Simulation summary

Task: estimate the GGA-PBEsol result for HgAuBi2As2 [Pm].
Answer: G_VRH 19.84 GPa, Young's modulus (Voigt–Reuss–Hill average) 54.00 GPa, polycrystalline Poisson's ratio ν (Hill average) 0.361, polycrystalline longitudinal sound velocity 2.874 km/s, vt (polycrystal) 1.340 km/s and elastic-constant Debye temperature TD 155.3 K

Task: estimate the HSE result for Rh2CuGa [Fm-3m].
Answer: lowest zone-center optical phonon frequency (negative if imaginary) 185.1 cm⁻¹